First-principles data

compound, case, functional, remark, shift of the top interface's electron barrier from the unmodified interface's [eV]
wurtzite-type Al0.67Sc0.33N(0001) capacitor with Ti-terminated TiN(111) electrodes at zero bias, "8 cation planes, ordered zigzag-chain alloy, strained rock-salt TiN (film lattice), abrupt monodomain, Nb replacing the metal of the top electrode's first plane, P away from the top interface", RPBE on r²SCAN+rVV10 geometries, not checked against measurements; the electrode is strained by up to 5.6%, -0.02
"TiN/o-Hf0.5Zr0.5O2/TiN stack in short circuit ((001)-oriented Pca2_1 film, Ti-terminated (111) electrodes)", "8 cation layers, ordered alloy, rock-salt TiN pseudomorphic to the film, abrupt, single domain, P = 0 for cubic fluorite, electrode metal of the first plane at the top interface substituted by Nb, P pointing away from the top interface", RPBE on r²SCAN+rVV10 geometries, not checked against measurements; the film became distorted at an interface; the reference film became distorted at an interface, 0.06
a shorted capacitor of polar (Pca21) Hf0.5Zr0.5O2 (111) between Ru(0001) electrodes, "6 cation planes thick, ordered alloy, hcp Ru strained to fit the film, abrupt single-domain model, polarization counted from cubic fluorite, with Al in place of the metal of the electrode's first plane at its top interface, polarized away from the top interface", PBEsol on r²SCAN+rVV10 geometries, not checked against measurements, -0.62
ferroelectric Pca2_1 Hf0.5Zr0.5O2(001) film sandwiched between W(110) electrodes under short-circuit conditions, "N = 8 cation planes, ordered solid solution, bcc W coherently strained to the film, abrupt single-domain slab, P measured from cubic Fm-3m fluorite, one monolayer of Ta in place of the top electrode's first plane, polarized away from the top interface", r²SCAN+rVV10, not checked against measurements, -0.19